Computed values

the reaction HCOOH* → HCOO* + H* on Ir(211) precovered with 1.6 (MeCp) per nm², 1.82 nm² cell by rev-vdW-DF2 (remark: this method missed its lab check on clean surfaces' barriers; the clean surface's cell may differ in width) => energy of the transition state less that on the clean surface, both relative to the gas -0.04 eV
reaction Ru(cymene)(chd)* → Ru(cyclo[CH2CHCHCHCHCH])(cymene)* + H* on Ru(10-15) precovered with 5.9 CO per nm², 1.69 nm² cell, chd: 1,3-cyclohexadiene, cymene: p-cymene by optB88-vdW//rev-vdW-DF2 (remark: the same calculation in rev-vdW-DF2 missed its lab check on clean surfaces' barriers; the barrier may be too high, as the path starts above the reactants' lowest state) => energy of the transition state less that on the clean surface, both relative to the gas 1.75 eV
SiH(CH$_3$)$_3$(a) → Si(CH$_3$)$_3$(a) + H(a) on the Mo(110) surface with a preadsorbed silicon density of 10.7 atoms/nm², 1.12 nm² of surface per periodic cell by rev-vdW-DF2 (remark: this method missed its lab check on clean surfaces' barriers; the clean surface's value is doubtful) => energy of the transition state less that on the clean surface, both relative to the gas -0.03 eV
reaction Rh(EtCp)(cod)* → Rh(cod)* + (EtCp)* on Rh(211) precovered with 11.2 H per nm², 1.78 nm² cell, cod: 1,5-cyclooctadiene by rev-vdW-DF2 (remark: this method missed its lab check on clean surfaces' barriers; the clean surface was searched harder than the layer; it binds differently on the clean surface) => energy of the transition state less that on the clean surface, both relative to the gas 0.71 eV